Computed values

Formula  Symmetry  Functional  Result
CHfNNb  P3m1  LDA  mean density of states in a window of roughly ±0.2 eV centred on EF 0.176 states/eV per atom; Fermi-surface average of vF 4.818 10⁵ m/s
AsCTi2  R-3m  AM05  mean density of states in a window of roughly ±0.2 eV centred on EF 0.771 states/eV per atom; Fermi-surface average of vF 3.057 10⁵ m/s
NbSiTa  P3m1  GGA-PBEsol  mean density of states in a window of roughly ±0.2 eV centred on EF 0.485 states/eV per atom; Fermi-surface average of vF 5.387 10⁵ m/s; shear modulus (VRH average) 38.63 GPa; Young's modulus E in the Hill approximation 107.8 GPa; c11 217.7 GPa; c12 123.6 GPa
WMoC2  P-6m2  WC  mean density of states in a window of roughly ±0.2 eV centred on EF 0.177 states/eV per atom; Fermi-surface average of vF 5.496 10⁵ m/s
Hf3N4Zr  P-6m2  GGA-PBE  mean density of states in a window of roughly ±0.2 eV centred on EF 0.259 states/eV per atom
Al3IrNiRh  P4mm  WC  mean density of states in a window of roughly ±0.2 eV centred on EF 0.422 states/eV per atom
beta-lithium aluminide  Fd-3m  GGA-PBE  mean density of states in a window of roughly ±0.2 eV centred on EF 0.176 states/eV per atom; Fermi-surface average of vF 5.499 10⁵ m/s
AlCuTiW  F-43m  LDA  mean density of states in a window of roughly ±0.2 eV centred on EF 0.851 states/eV per atom; Fermi-surface average of vF 2.284 10⁵ m/s